| crystal | system | theory | remark | result |
|---|---|---|---|---|
| amorphous Si3N4 with 4.3 NH2 and 4.3 NH per nm² | reaction RuCpEt(CO)2 → Ru(C5H5)Et(CO)* + CO (RuCpEt(CO)2 = dicarbonyl(cyclopentadienyl)(ethyl)ruthenium) at a full inhibitor layer of acetic acid (bound by AcOH + NH2* → C2H3O2* + NH3; 4.3 per nm²), less one molecule per cell,, 1.16 nm² cell, gas at 10 Pa | transition-state theory on optB88-vdW//r²SCAN+rVV10 | not checked against measurements; an unconfirmed saddle; its edge-sharing tetrahedra may be unusually reactive; one patch of a glass that a learned potential made; the separated products may be too high; the slab has a lower form; with estimated vibrations | log10 of the net rate per site in s⁻¹ at 150 °C, ignoring competing reactions -16.3; log10 of the net rate per site in s⁻¹ at 250 °C, ignoring competing reactions -13.3; log10 of the net rate per site in s⁻¹ at 350 °C, ignoring competing reactions -11.2 |
| clean W(110) | reaction HfCl4 → HfCl3* + Cl* at a full inhibitor layer of hexafluoroacetylacetone (enol) (bound by Hhfac → C5HO2F6* + ½ H2; 2.0 per nm²), less one molecule per cell,, 1.48 nm² periodic slab, gas held at 10 Pa | transition-state theory on rev-vdW-DF2//r²SCAN+rVV10 | not checked against measurements; the product can fall back, so it assumes a further step that takes 1 s; with estimated vibrations | log10 of the net rate per site in s⁻¹ at 150 °C, ignoring competing reactions 3.1; log10 of the net rate per site in s⁻¹ at 250 °C, ignoring competing reactions 2.6; log10 of the net rate per site in s⁻¹ at 350 °C, ignoring competing reactions 2.3 |
| amorphous Al$_2$O$_3$ surface bearing 7.2 OH groups per nm² | reaction MoCl5 → MoCl4* + Cl* at a full inhibitor layer of trichloro(propyl)silane (bound by Si(nPr)Cl3 + H* → SiC3H7Cl2* + HCl; 2.7 per nm²), less one molecule per cell,, 1.11 nm² periodic slab, gas held at 10 Pa | transition-state theory on rev-vdW-DF2//r²SCAN+rVV10 | not checked against measurements; one patch of a glass that a learned potential made; the product can fall back, so it assumes a further step that takes 1 s; the slab has a lower form; with estimated vibrations | log10 of the net rate per site in s⁻¹ at 250 °C, ignoring competing reactions -10.7; log10 of the net rate per site in s⁻¹ at 400 °C, ignoring competing reactions -11.4; log10 of the net rate per site in s⁻¹ at 550 °C, ignoring competing reactions -11.8 |
| clean Ru(0001) | reaction HfCp(NMe2)3 → C11H22HfN3* + H* (by C-H scission; HfCp(NMe2)3 = (cyclopentadienyl)tris(dimethylamido)hafnium) at a full inhibitor layer of thiophene (bound by thiophene → C4H4S*; 2.5 per nm²), less one molecule per cell,, 1.57 nm² periodic slab, gas held at 10 Pa | transition-state theory on rev-vdW-DF2//r²SCAN+rVV10 | not checked against measurements; assumes that the H is carried off; with estimated vibrations | log10 of the net rate per site in s⁻¹ at 150 °C, ignoring competing reactions 1.5; log10 of the net rate per site in s⁻¹ at 250 °C, ignoring competing reactions -0.1; log10 of the net rate per site in s⁻¹ at 350 °C, ignoring competing reactions -1.2 |
| amorphous SiO$_2$ surface bearing 4.1 OH groups per nm² | reaction [C4H9O3P]H* + Ru(EtCp)(dmpd) → [C4H9O3P]Ru(EtCp)* + Hdmpd (Ru(EtCp)(dmpd) = (2,4-dimethylpentadienyl)(ethylcyclopentadienyl)ruthenium) at a full inhibitor layer of butylphosphonic acid (bound by BuPO3H2 + OH* → PC4H10O3* + H2O; 3.4 per nm²), 1.45 nm² periodic slab, gas held at 10 Pa | transition-state theory on ωB97M-V//r²SCAN+rVV10 | not checked against measurements; a higher saddle may lie on the way; an unconfirmed saddle; one patch of a glass that a learned potential made; the product can fall back, so it assumes a further step that takes 1 s; the separated products may be too high; the slab has a lower form; with estimated vibrations | log10 of the net rate per site in s⁻¹ at 150 °C, ignoring competing reactions -9.6; log10 of the net rate per site in s⁻¹ at 250 °C, ignoring competing reactions -8.2; log10 of the net rate per site in s⁻¹ at 350 °C, ignoring competing reactions -7.1 |
| clean Cu(111) | reaction HfCl4 → HfCl3* + Cl* at a full inhibitor layer of CF3COOH (bound by CF3COOH → C2O2F3* + ½ H2; 6.1 per nm²), less one molecule per cell,, 1.48 nm² periodic slab, gas held at 10 Pa | transition-state theory on optB88-vdW//r²SCAN+rVV10 | not checked against measurements; from a constrained structure, not a true saddle; the inhibitors move aside, over an unknown barrier; the product can fall back, so it assumes a further step that takes 1 s; the top may be a constrained point on the way into the layer; with estimated vibrations | log10 of the net rate per site in s⁻¹ at 150 °C, ignoring competing reactions 1.2; log10 of the net rate per site in s⁻¹ at 250 °C, ignoring competing reactions -1.3; log10 of the net rate per site in s⁻¹ at 350 °C, ignoring competing reactions -3.0 |
| amorphous HfO$_2$ surface bearing 6.7 OH groups per nm² | reaction O-[C3H9Si]* + Hf(NMe2)4 → O-Hf(NMe2)3* + [C3H9Si]NMe2 (Hf(NMe2)4 = tetrakis(dimethylamido)hafnium) at a full inhibitor layer of hexamethyldisilazane (bound by SiMe3(NHSiMe3) + H* → SiC3H9* + SiC3H11N; 2.5 per nm²), less one molecule per cell,, 1.19 nm² periodic slab, gas held at 10 Pa | transition-state theory on rev-vdW-DF2//r²SCAN+rVV10 | not checked against measurements; from a constrained structure, not a true saddle; one patch of a glass that a learned potential made; other bonds change too; with estimated vibrations | log10 of the net rate per site in s⁻¹ at 150 °C, ignoring competing reactions -10.4; log10 of the net rate per site in s⁻¹ at 250 °C, ignoring competing reactions -9.9; log10 of the net rate per site in s⁻¹ at 350 °C, ignoring competing reactions -9.5 |
| clean Mo(110) | reaction Mo(C6H6)2 → C12H11Mo* + H* (by C-H scission) at a full inhibitor layer of acetylacetone (enol) (bound by Hacac → C5H7O2* + ½ H2; 3.3 per nm²), less one molecule per cell,, 1.54 nm² periodic slab, gas held at 10 Pa | transition-state theory on r²SCAN+rVV10 | not checked against measurements; a spectator ligand has slipped on or left its metal; a structure isn't fully relaxed; assumes that the H is carried off; from a constrained structure, not a true saddle; with estimated vibrations | log10 of the net rate per site in s⁻¹ at 150 °C, ignoring competing reactions -16.8; log10 of the net rate per site in s⁻¹ at 250 °C, ignoring competing reactions -13.8; log10 of the net rate per site in s⁻¹ at 350 °C, ignoring competing reactions -11.7 |